First-principles data

hexagonal BaAlBO3F2 (P63/m); r²SCAN+rVV10; shear modulus μ: 47 GPa; Young's modulus: 119 GPa